Computed values

orthorhombic GaRu2La2 (Cmce) | r2SCAN meta-GGA | electrons per atom (filled shells, La 5d) 2.1 | band centre from the Fermi level (filled shells, La 5d) -2.15 eV | electrons per atom (filled shells, La 4f) 0.2 | band centre from the Fermi level (filled shells, La 4f) -1.58 eV | electrons per atom (filled shells, Ru 4d) 7.4 | band centre from the Fermi level (filled shells, Ru 4d) -1.86 eV
monoclinic PaTl2NaTe4 (P2/m) | r²SCAN+rVV10 | energy above hull 8 meV/atom | cohesive energy 3.62 eV/atom | density 7.09 g/cm³ | formation energy with spin-orbit coupling -0.760 eV/atom
NaAg2GaF6 (P21/c) | HSE06 hybrid DFT | theoretical band gap 4.11 eV
PtAg2Au (C2/m) | r2SCAN meta-GGA | mean Bader basin volume (Pt) 18.1 Å³ | mean Bader basin volume (Ag) 15.4 Å³ | mean Bader basin volume (Au) 17.8 Å³
orthorhombic SnIn2S4 (Cmcm) | r2SCAN meta-GGA | elastic constant (C44) 18.9 GPa | elastic constant (C55) 33.3 GPa | elastic constant (C66) 34.8 GPa
ScMgB (P-3m1) | r2SCAN meta-GGA | interband ε2 (3 eV) 5.2 | interband ε2 (5 eV) 5.2
monoclinic InRbP2S7 (C2) | r²SCAN+rVV10 | distance to the next valence band 0.22 eV
monoclinic AuPdSr4 (C2/c) | r²SCAN+rVV10 | formation energy -0.43 eV/atom
tetragonal AgNi2Y3 (P4/mmm) | r2SCAN meta-GGA | colour CIELAB (L*) 71 | colour CIELAB (a*) 2 | colour CIELAB (b*) 3 | colour CIELAB (C*) 4
orthorhombic Pt3Co2V3 (Pmmm) | r2SCAN meta-GGA | mean Bader charge (V) 1.07 e | mean Bader charge (Co) -0.02 e | mean Bader charge (Pt) -1.06 e
orthorhombic In3CuLa6 (Pnnm) | r2SCAN meta-GGA | resistivity times mean free path along worst axis 57.9 ×10⁻¹⁶ Ω m²
orthorhombic CdBa2P2 (Cmc2_1) | r²SCAN+rVV10 | electron density of states mass 0.26 m_e | effective density of conduction states at 300 K 3.4e+18 per cm³ | distance to the next conduction band 0.53 eV | hole mass 0.55 m_e | hole density of states mass 0.61 m_e | effective density of valence states at 300 K 1.2e+19 per cm³